Calculated properties

AuSn2Sb2 (#2), neutral Au antisite on the Sb site, 30-site supercell, all Δμ = 0 relative to the elemental phases; PBEsol; defect formation energy -0.05 eV